Simulation summary

According to r2SCAN on HSE06 geometries, nickel at the hafnium position in monoclinic HfO₂ (charge +1, spin 1/2, about C1 symmetry, nucleus: Hf with 7 O at 2.03 to 2.40 Å, 2.4 Å from the atom with the most spin) (remark: hardly checked against measurements for such a metal; a lower, rearranged state exists; the ground state is unsure; the isotropic part lacks core polarization) has a Hf-177 isotropic HFCC of -11.3 MHz and an axial part (A∥ − A_iso)/2 of the ¹⁷⁷Hf hyperfine tensor of -0.57 MHz.